DFT results

YCdAl4 [F-43m] by mBEEF => volume 19.7 Å³/atom
tetragonal Zr<sub>3</sub>Au<sub>2</sub> [#139] by r²SCAN+SOC => volume 20.6 Å³/atom
rhombohedral In<sub>2</sub>Ga<sub>3</sub>As<sub>3</sub>Sb<sub>2</sub> [#160] by GGA-PBEsol => volume 27.3 Å³/atom
Pt7Ni4 [P-1], +2% biaxial strain in the (010) plane by MEAM (force field) => volume 13.9 Å³/atom